DFT results

r2SCAN+rVV10 gives C18H10F2N2O4 in P21/c an enthalpy of formation of -0.26 eV/atom.
r2SCAN gives Sc3RuPt2 in P-3m1 an enthalpy of formation of -1.10 eV/atom.